First-principles data

## Si (elemental silicon) (No. 227), H interstitial at the (111) CTB, q = +1
PBEsol on rescaled r2SCAN geometries (VASP) results
remark: not checked against measurements
E$_{seg}$ at the most favorable fault site, negative for attraction to the fault: -0.054 eV